1. gaseous TaH5, name: tantalum pentahydride: binary-encounter-Bethe (BEB) theory on G0W0 levels//ωB97X-D3(BJ) (remark: not checked against measurements) total electron-impact ionization cross section at 100 eV 7.30 Å², total electron-impact ionization cross section at 200 eV 5.53 Å², total electron-impact ionization cross section at 500 eV 3.15 Å², total electron-impact ionization cross section at 1000 eV 1.88 Å²
2. gaseous GeMe3Cl, name: chlorotrimethylgermane: binary-encounter-Bethe (BEB) theory on G0W0 levels//ωB97X-D3(BJ) (remark: not checked against measurements) total electron-impact ionization cross section at 100 eV 15.9 Å², total electron-impact ionization cross section at 200 eV 12.2 Å², total electron-impact ionization cross section at 500 eV 6.96 Å², total electron-impact ionization cross section at 1000 eV 4.16 Å²
3. gaseous SiO(OH)2, name: dihydroxooxosilicon: binary-encounter-Bethe (BEB) theory on G0W0 levels//ωB97X-D3(BJ) (remark: not checked against measurements) total electron-impact ionization cross section at 100 eV 8.06 Å², total electron-impact ionization cross section at 200 eV 6.83 Å², total electron-impact ionization cross section at 500 eV 4.23 Å², total electron-impact ionization cross section at 1000 eV 2.61 Å²
4. gaseous SnMe3(OSiH3), name: trimethyl(siloxo)tin: binary-encounter-Bethe (BEB) theory on G0W0 levels//ωB97X-D3(BJ) (remark: not checked against measurements) total electron-impact ionization cross section at 100 eV 18.7 Å², total electron-impact ionization cross section at 200 eV 14.5 Å², total electron-impact ionization cross section at 500 eV 8.34 Å², total electron-impact ionization cross section at 1000 eV 5.01 Å²